At the r²SCAN+rVV10 level, the etch step F2(g) → F (on a further Si) + F (on the site's own Si), with the surface's Ge-Si (the named bond) parted, and Ge-H formed (the first reaction of F2 near the Si-Ge back bond of (*Ge)2(*GeH)SiH) on H-covered Si₀.₅Ge₀.₅(100) surface (2×1, 1 H on each dimer atom) (near the site: one Ge that starts bonded to Si at 2.39, Si at 2.40, Si at 2.44 and Ge at 2.45 Å, 1.22 nm² cell) (remark: one random arrangement of the alloy) shows a change in the cell's outward dipole (with the products adsorbed, from the surface before the step) of -0.17 e Å.

According to PBEsol ΔSCF on HSE06 geometries, an added F atom (bonded to 1 Al at 1.82 Å and 1 Ga at 1.91 Å with an angle of 137°; 0.8 Å into the amorphous Al2O3 from the interface at the Ga face (0001) of GaN) at an O vacancy with added 2 F (charge 0; 0.7 Å into the amorphous Al2O3 from the interface at the Ga face (0001) of GaN) in a stack of Al₂O₃/GaN(0001) interface (remark: atoms' shifts narrowly missed their lab check; one small model of the interface; the glass has partly ordered) has a core-level F 1s binding energy (from the valence band maximum of GaN, calibrated to one measured line) of 684.36 eV.

According to DFT (r2SCAN), a Ga atom (bonded to 4 O; to 5 O without the defect; 1.73 Å from the defect) at an O vacancy (charge 0; the missing O was bonded to 3 Ga; nearest metals Ga at 1.6 Å, Ga at 1.7 Å, Ga at 1.8 Å, Ga at 3.2 Å and Ga at 3.4 Å) in Ga₂O₃ in the amorphous phase (remark: not checked against measurements; a learned potential made the glass; with the core hole its sign may differ) has an initial-state Ga 1s binding-energy shift (relative to its element's mean in the defect-free film) of 0.32 eV and an initial-state Ga 1s binding-energy shift (relative to the same atom without the defect) of 0.16 eV.

According to a mean-field microkinetic model on rev-vdW-DF2 (worse than guessing on published processes), thermal ALD of Ir on Ir(211) using CpIr(C2H4)2 and O₂ (doses: 10 Pa for 2 s then 100 Pa for 10 s, with 5 s purges) (remark: this model missed its lab check; every site acts as a step edge in the model; the precursor already loosens a ligand as it lands; the model has no sink for the precursor's carbon, so any that stays limits growth; crowding rests on a rough rule; no growth of Ir, with solid C favoured; that may be false, as this functional puts deposition too far uphill) has a net Ir growth per cycle (100 °C) of 0.052 atoms/nm².

According to DFT (r2SCAN), an O atom (bonded to 1 In and 3 Zn; 2.81 Å from the defect) at interstitial H (charge -1; as H on metal; nearest metals Zn at 1.6 Å, Zn at 1.7 Å, Ga at 2.5 Å, Zn at 2.5 Å and Ga at 3.0 Å) in a-InGaZnO (In:Ga:Zn = 2:1:3) (remark: not checked against measurements; a learned potential made the glass; usually not the lowest form at this charge; without the cell's charged background, about 0.2 eV higher per unit of positive charge; with the core hole its sign may differ) has an initial-state O 1s binding-energy shift (relative to its element's mean in the defect-free film) of -0.32 eV and an initial-state O 1s binding-energy shift (relative to the same atom without the defect) of -0.20 eV.

At the r²SCAN+rVV10 level, the band of the Si-O stretch of OH bonded to Si (mixed with the bend of OH bonded to Si; motion of the slab's own bonds; the lower in wavenumber of 2 such; 2 modes per cell) at the reacting site after the step Ru(chd)(CO)3 → Ru(chd)(CO)2* + CO (chd = 1,3-cyclohexadiene) on α-cristobalite SiO2(101) with 4.9 single silanols per nm² (1.6 nm² cell) (remark: such values missed their lab check in r2SCAN+rVV10; the product may have lower forms) shows a harmonic wavenumber (intensity-weighted mean) of 924 cm-1 and a harmonic wavenumber with D in place of H of 820 cm-1.

At the r²SCAN ΔSCF level, Be_{C} in 4H-SiC (space group P6₃mc, #186) (4H polytype, charge +2, on the C site with 4 Si at 1.89 Å, atom: C with 1 Be at 1.84 Å and 4 Si at 1.89 to 1.93 Å, 1.8 Å from the defect) (remark: such values missed their lab check) shows a core-level C 1s binding-energy shift (relative to the same site in the perfect crystal) of 1.38 eV, a core-level C 1s binding-energy shift (relative to the mean over C's sites in the perfect crystal) of 1.35 eV, an initial-state part of the C 1s shift (relative to the same site in the perfect crystal) of 1.57 eV and a final-state (screening) part of the C 1s shift (relative to the same site in the perfect crystal) of -0.19 eV.

At the harmonic transition-state theory on RPBE//rev-vdW-DF2 level, the reaction Rh(CH2CHCHCH2)(Cp)* → Rh(cyclo[CCHCHCHCH])(CH2CHCHCH2)* + H* on Rh(211) precovered with 7.3 CO per nm² (1.78 nm² of surface per periodic cell) (remark: may be too fast, as any rise to the separated fragments isn't counted) shows a log10 of the forward rate constant in s⁻¹ (200 °C) of -1.5, a log10 of the forward rate constant in s⁻¹ (300 °C) of 1.0, a log10 of the forward rate constant in s⁻¹ (400 °C) of 2.8 and a log10 of the reaction probability per collision from the gas (300 °C, if the layer doesn't block it) of -17.6.

At the rev-vdW-DF2 level, an ordered monolayer of the carboxylic acid C12H24O3 (R-COOH → RCOO* + H*, R = 11-hydroxyundecyl, H* on a surface anion) on bare rutile SnO₂(110) (Γ = 3.11 molecules nm⁻², 2/cell) (remark: this kind of calculation missed its lab check; sensitive to the slab's thickness) shows a monolayer thickness (from the uncoated surface's top atom to the molecules', not counting H) of 9.5 Å.

According to HSE06 ΔSCF on r²SCAN+rVV10 geometries, a surface Ge atom (bonded to 3 Ge, and to Sn of the adsorbate; level with the adsorbate-free surface's top heavy atom) beside the adsorbed product of the step Ge-H* + Sn(NMe2)4 → Ge-Sn(NMe2)3* + HNMe2 on H-covered Ge(100)-p(2×1) with all dimers doubly occupied (one H per dimer Ge) (coverage = 0.78/nm2) (remark: its lab check passed, but had no case like this; a 3p hole stands in for the 3d one; the product may have lower forms) has a core-level Ge 3d5/2 binding energy (from the vacuum level of the adsorbate-free surface, calibrated to one measured line) of 33.77 eV and a core-level Ge 3d5/2 binding-energy shift (relative to the substrate's own line) of 0.07 eV.

At the LAK on r²SCAN geometries level, a Ga atom (bonded to 5 O; 3.26 Å from the defect) at interstitial H (charge -1; as H on metal; nearest metals Ga at 1.5 Å, Zn at 2.4 Å, Ga at 2.5 Å, Ga at 2.9 Å and Ga at 3.3 Å) in a-GaZnO (Ga:Zn = 2:1) (remark: such values missed their lab check; a learned potential made the glass; usually not the lowest form at this charge) shows a quadrupole coupling C_Q of ⁷¹Ga of 18.9 MHz.

According to r²SCAN+rVV10, NH₂ adsorbed on a bare InAs(110) slab (not dissociated, surface concentration 0.64E14 cm-2) (remark: this method missed its lab check) has an adsorption energy (negative if bound) of -1.51 eV.

According to DFT (r2SCAN), an O atom (bonded to 1 Ga and 2 Zn; 3.31 Å from the defect) at an O vacancy (charge +2; the missing O was bonded to 1 Ga and 3 Zn; nearest metals Zn at 2.0 Å, Zn at 2.0 Å, Ga at 2.2 Å, Zn at 2.8 Å and Ga at 3.0 Å) in amorphous In-Ga-Zn oxide (In:Ga:Zn = 1:3:6) (remark: such values missed their lab check; a learned potential made the glass; includes a lasting rearrangement of the glass; the sign means little, as η is near 1) has a quadrupole coupling C_Q of ¹⁷O of -4.55 MHz and a field-gradient asymmetry η of 1.

At the hybrid DFT (HSE06) level, Mg on B's site next to N on B's site in h-BN (space group P63/mmc) (at the measured lattice, charge +2, spin 1/2, about C1 symmetry, nucleus: B with 3 N at 1.43 to 1.46 Å, 1.43 Å from the atom with the most spin) (remark: in a test radical the isotropic part was over 25% off the all-electron value) shows a principal ¹¹B hyperfine value (smallest in size) of -4.32 MHz, a principal ¹¹B hyperfine value (middle in size) of -18.6 MHz, a principal ¹¹B hyperfine value (largest in size) of -22.0 MHz and a core-polarization part of the isotropic ¹¹B hyperfine coupling of 0.31 MHz.

At the DFT (r2SCAN) level, an O atom (bonded to 2 Ga and 1 Zn; 3.93 Å from the defect) at interstitial H (charge -1; as a hydroxyl; nearest metals Ga at 2.5 Å, Zn at 2.6 Å, Ga at 2.7 Å, Zn at 2.8 Å and Ga at 3.0 Å) in a-GaZnO (Ga:Zn = 5:1) (remark: not checked against measurements; a learned potential made the glass; metals trap two of the electrons; without the cell's charged background, about 0.2 eV higher per unit of positive charge; with the core hole its sign may differ) shows an initial-state O 1s binding-energy shift (relative to its element's mean in the defect-free film) of -0.07 eV and an initial-state O 1s binding-energy shift (relative to the same atom without the defect) of 0.11 eV.

At the DD-r²SCAN level, Au on C's site in C (space group Fd-3m) (net spin 1 μB at charge +2 and 2 μB at charge +1) (remark: the spin is unsure) shows a transition level above valence band (+2/+1) of 0.70 eV and a transition level below conduction band (+2/+1) of 4.88 eV.